Computed values

With PET-MAD-S 1.6 (machine-learned potential), we obtain for Zn8N4HF3 (space group No. 21) (remark: doubtful: the cell and its end members may not have kept one structure) a Zn2NF–Zn2NH mixing energy (I41/amd endmembers as reference) of -7.991 meV per atom.